Computed values

The reaction PH2(tBu) → C4H10P* + H* (by P-H scission, with the H going to the surface's O, opening one of the surface's Si-O bonds; PH2(tBu) = (tert-butyl)phosphine) on methylated amorphous SiO2 (a model of SiOCH), with 2.8 Si-CH3 and 1.4 OH per nm² (1.45 nm² cell, gas at 10 Pa) was studied in transition-state theory on HSE06-D3(BJ)//r²SCAN+rVV10 (remark: r2SCAN+rVV10 missed its lab check on sticking probabilities; one patch of a glass that a learned potential made; the slab may have a lower form; with estimated vibrations), where its log10 k_fwd (k_fwd in s⁻¹, adsorbed reactant) at 250 °C equals -17.7.